DFT results

r2SCAN+rVV10//rev-vdW-DF2 predicts that the reaction Ru(dmbd)(CO)3* → Ru(CH3C(CH)C(CH2)CH3)(CO)3* + H* on Ru(10-11) (dmbd: 2,3-dimethylbutadiene) (remark: the same calculation in rev-vdW-DF2 missed its lab check; it probably has a faster way to split) has an activation energy (Ea) relative to the adsorbed reactant state of 0.32 eV and a transition-state energy relative to the gas-phase reactant of -4.85 eV.